First-principles data

According to r²SCAN, MnIrPt (P4mm) has a bulk modulus B0 of 229 GPa. According to r²SCAN, iron gallium germanide (FeGa2Ge) (P21/c, no. 14) has an E_f of 0.0 eV atom⁻¹.